{"compound": "Hf5Ga3", "space_group": "P63/mcm, no. 193", "system": "-2.4% biaxial strain in the (0001) plane", "method": "DFT (PBE)", "D(E) averaged from about 0.4 eV below to about 0.4 eV above EF [states/eV per atom]": 0.649}
{"compound": "Nb2Co2CuAg", "space_group": "Pmma, no. 51", "system": "+1.5% shear strain between [100] and [010]", "method": "DFT (PBEsol)", "D(E) averaged from about 0.4 eV below to about 0.4 eV above EF [states/eV per atom]": 1.298, "DOS spin polarization near EF [%]": -2.54, "maximum local spin moment [μB]": 0.460, "strain energy Es [meV/atom]": 0.749, "tangential stress [GPa]": 1.170}
{"compound": "Fe3CoNi8", "space_group": "Pmmm, no. 47", "system": "-3.6% biaxial strain in the (001) plane", "method": "PW91", "D(E) averaged from about 0.4 eV below to about 0.4 eV above EF [states/eV per atom]": 0.770, "DOS spin polarization near EF [%]": -55.24, "maximum local spin moment [μB]": 2.886}
{"compound": "TaNb3S8", "space_group": "P2/m, no. 10", "system": "-0.75% biaxial strain in the (001) plane", "method": "DFT (PBE)", "D(E) averaged from about 0.4 eV below to about 0.4 eV above EF [states/eV per atom]": 0.555, "strain energy Es [meV/atom]": 1.177, "mean biaxial stress (tension positive) [GPa]": -1.268}
{"compound": "RuCo3Si8", "space_group": "R-3m", "system": "at 2.5 GPa", "method": "DFT (PBE)", "D(E) averaged from about 0.4 eV below to about 0.4 eV above EF [states/eV per atom]": 0.356}
{"compound": "W2GeSiTe8", "space_group": "Pmmm", "method": "r2SCAN meta-GGA", "D(E) averaged from about 0.4 eV below to about 0.4 eV above EF [states/eV per atom]": 0.801}
{"compound": "TaFe6Si6", "space_group": "P6/mmm", "method": "DFT (PBEsol)", "remark": "not the ground state", "D(E) averaged from about 0.4 eV below to about 0.4 eV above EF [states/eV per atom]": 0.887, "DOS spin polarization near EF [%]": -45.70, "maximum local spin moment [μB]": 1.215}
{"compound": "CoAuCu", "space_group": "P3m1, no. 156", "method": "r2SCAN meta-GGA", "D(E) averaged from about 0.4 eV below to about 0.4 eV above EF [states/eV per atom]": 0.595, "maximum local spin moment [μB]": 2.054}
{"compound": "Na5LiTe6", "space_group": "P-62m, no. 189", "method": "DFT-LDA", "D(E) averaged from about 0.4 eV below to about 0.4 eV above EF [states/eV per atom]": 0.366}
{"compound": "W3MoGeSi7", "space_group": "Imm2", "system": "+1.2% biaxial strain in the (001) plane", "method": "DFT (PBEsol)", "D(E) averaged from about 0.4 eV below to about 0.4 eV above EF [states/eV per atom]": 0.139, "strain energy Es [meV/atom]": 5.931, "mean biaxial stress (tension positive) [GPa]": 5.861}
{"compound": "Pd3Co5Si8", "space_group": "Cm, no. 8", "system": "+1% uniaxial strain along [100]", "method": "DFT (PBE)", "D(E) averaged from about 0.4 eV below to about 0.4 eV above EF [states/eV per atom]": 0.338, "strain energy Es [meV/atom]": 0.660, "uniaxial stress (tension positive) [GPa]": 1.726}
{"compound": "Li4NbZn3O8", "space_group": "R-3m", "method": "r2SCAN meta-GGA", "remark": "doubtful", "D(E) averaged from about 0.4 eV below to about 0.4 eV above EF [states/eV per atom]": 0.293}